First-principles data

Formula  Case  Theory  Mean Bader charge of Y [e]  Mean Bader charge of Hf [e]  Mean Bader charge of Zr [e]  Mean Bader charge of O [e]
antipolar orthorhombic (Pbca) Hf0.5Zr0.5O2 with Y on 6.25% of the cation sites and compensating vacancies on 1.56% of the O sites  clamped to the polar phase's (001) plane at -2% biaxial strain, in its own lowest orientation, one quasi-random Hf15Zr15Y2O63 cell  r2SCAN+rVV10  2.23  2.73  2.68  -1.36